Formula, Space group, Method, Result, measured
LiBa2Zr(PO4)3, "P6_3, #173", r²SCAN, density 3.99 g/cm³; energy above competing phases 15 meV/atom; cohesive energy 5.94 eV/atom, -
Ta3Re, "Immm, #71", r²SCAN, density 17.79 g/cm³; energy above competing phases 16 meV/atom; cohesive energy 8.15 eV/atom; states at Fermi level 0.65 per eV per atom, -
NaNi3O6, "C2/m, #12", r2SCAN+U, density 4.27 g/cm³; energy above competing phases 21 meV/atom, -
RuCu7, Fm-3m, r²SCAN, density 9.58 g/cm³; cohesive energy 4.05 eV/atom; states at Fermi level 0.619 per eV per atom, -
LiSrB2, "P4/mmm, #123", r2SCAN+rVV10, density 2.32 g/cm³; energy above competing phases 63 meV/atom; cohesive energy 4.29 eV/atom; states at Fermi level 0.36 per eV per atom, -
U4WMo, "P6/mmm, #191", DFT-LDA, density 19.58 g/cm³; energy above competing phases 58 meV/atom; states at Fermi level 1.38 per eV per atom, -
Ca3Y2Te3Se2, "R3m, #160", r2SCAN+rVV10, density 4.95 g/cm³; energy above competing phases 27 meV/atom; cohesive energy 4.78 eV/atom; states at Fermi level 0.19 per eV per atom, -
La3BiO3, "C2/c, #15", r²SCAN, density 6.45 g/cm³; energy above competing phases -57 meV/atom; cohesive energy 6.30 eV/atom, -
Tl2Pb2Cu2GeSiO8, P21, r2SCAN+U, density 6.87 g/cm³; energy above competing phases 47 meV/atom, -
2H-copper aluminum dioxide, -, r2SCAN+U, density 5.12 g/cm³; energy above competing phases -43 meV/atom, "CuAlO2 (delafossite, R-3m): density = 5.06 g/cm³"
Cu4Sn3Ge, "P-6m2, #187", r²SCAN, density 7.97 g/cm³; energy above competing phases 57 meV/atom; cohesive energy 3.60 eV/atom; states at Fermi level 0.31 per eV per atom, -
LiAlGeSi6As2, P3m1, r²SCAN, density 3.05 g/cm³; energy above competing phases 46 meV/atom; cohesive energy 4.08 eV/atom, -
dicopper selenide, "P-1, #2", r2SCAN+rVV10, density 7.05 g/cm³; energy above competing phases 42 meV/atom; cohesive energy 3.77 eV/atom, Cu2Se (monoclinic): density = 6.84 g/cm³; Cu2Se (phase not stated): cohesive energy = 3.34 eV per atom (heats of formation)
MoTc2Ge, "P4_2/mmc, #131", r²SCAN, density 10.45 g/cm³; energy above competing phases 103 meV/atom; cohesive energy 5.51 eV/atom; states at Fermi level 0.91 per eV per atom, -
LiTi2N3, "Cmcm, #63", r²SCAN, density 3.60 g/cm³; energy above competing phases 43 meV/atom; cohesive energy 5.79 eV/atom, -
Mg3Ta2W3Au4, "P4/mmm, #123", r²SCAN, density 14.26 g/cm³; cohesive energy 5.17 eV/atom; states at Fermi level 0.39 per eV per atom, -
VSi2O2N3, Cmcm, r²SCAN, density 4.07 g/cm³; cohesive energy 5.72 eV/atom, -
ScZr2Te2, "I4mm, #107", r2SCAN+rVV10, density 6.10 g/cm³; energy above competing phases 119 meV/atom; cohesive energy 5.13 eV/atom; states at Fermi level 0.20 per eV per atom, -
TiTaS4, "P2/m, #10", r2SCAN+rVV10, density 5.10 g/cm³; energy above competing phases 0 meV/atom; cohesive energy 5.63 eV/atom; states at Fermi level 0.37 per eV per atom, -
BaSrAu3, "Cmcm, #63", r²SCAN, density 9.35 g/cm³; energy above competing phases 6 meV/atom; cohesive energy 3.64 eV/atom; states at Fermi level 0.41 per eV per atom, -
Ti2SiN, P63/mmc, r²SCAN, density 4.68 g/cm³; cohesive energy 6.02 eV/atom; states at Fermi level 0.324 per eV per atom, -
MoPt2-type CrNi2, -, r²SCAN, density 8.44 g/cm³; energy above competing phases 12 meV/atom; cohesive energy 4.25 eV/atom; states at Fermi level 0.91 per eV per atom, -
La2CuSbSe5, "Ima2, #46", r2SCAN+rVV10, density 6.56 g/cm³; cohesive energy 4.62 eV/atom, -
ZrW2N4, "P-31m, #162", r²SCAN, density 10.71 g/cm³; energy above competing phases 110 meV/atom; cohesive energy 6.85 eV/atom; states at Fermi level 0.06 per eV per atom, -